Simulation summary

[r²SCAN+rVV10 shifted to the HSE06 gap] CeP4Sr2Th (space group P2/m, no. 10): static index of refraction (electronic only) = 3.49, high-frequency dielectric constant = 12.2, refractive index at a wavelength of 589 nm = 3.09, Δn (long-wavelength limit) = 0.387, birefringence at a wavelength of 589 nm = 0.130, optical absorption edge at 1 μm⁻¹ (direct transitions only) = 1.14 eV
[r²SCAN+U] MoNaO7P2 (space group P21/c, no. 14): 4d-projected electron count per Mo site in the occupied bands = 4.0, centroid of the occupied Mo 4d PDOS (E_VBM = 0) = -2.53 eV, 3p-projected electron count per P site in the occupied bands = 1.1, centroid of the occupied P 3p PDOS (E_VBM = 0) = -6.60 eV, 2p-projected electron count per O site in the occupied bands = 5.0, centroid of the occupied O 2p PDOS (E_VBM = 0) = -4.28 eV
[r²SCAN+rVV10] Ba4Ga4Se12Sn (space group P-421c, no. 114): effective mass of electrons in the (001) plane = 1.1 m₀, me*[001] = 0.75 m₀
[r²SCAN] BaCa2Sn (space group Cmcm, no. 63): 5p-projected electron count per Ba site in the occupied bands = 6.0, centre of gravity of the occupied Ba 5p states with respect to the Fermi energy = -14.57 eV, 5s-projected electron count per Sn site in the occupied bands = 1.7, centre of gravity of the occupied Sn 5s states with respect to the Fermi energy = -7.11 eV, 5p-projected electron count per Sn site in the occupied bands = 4.5, centre of gravity of the occupied Sn 5p states with respect to the Fermi energy = -1.66 eV
[r²SCAN] ScCu2Si (space group Cmcm): electric field gradient Vzz at Sc = 1.64 ×10²¹ V/m², ηQ(Sc) = 0.44, absolute value of the nuclear quadrupole coupling constant of scandium = 8.72 MHz, highest Sc NQR frequency = 1.83 MHz, electric field gradient Vzz at Cu = 2.13 ×10²¹ V/m², ηQ(Cu) = 0.99
[r²SCAN+rVV10] La6As3TeS2 (space group C2/m): optical reflectivity R at 450 nm = 27 %, optical reflectivity R at 550 nm = 27 %, optical reflectivity R at 633 nm = 18 %, optical reflectivity R at 650 nm = 17 %
[r²SCAN] Cu2S4ZnZr (space group I-42m, no. 121): pressure derivative of the band gap = 16.1 meV/GPa, computed volumetric deformation potential of the energy gap = -1.28 eV, computed aV (lowest direct gap) = -1.28 eV, incompressibility K = 79.4 GPa
[r²SCAN] La2N5PuTa (space group Cmc21, no. 36): electron DOS effective mass = 0.62 m₀, 300 K effective density of conduction-band states NC = 1.2e+19 cm⁻³, energy separation to the next conduction band of the same spin = 0.48 eV, separation between the spin-up and spin-down conduction band minima = 0.30 eV, valence-band hole effective mass = 2.8 m₀, DOS effective mass m*_DOS (holes) = 3.3 m₀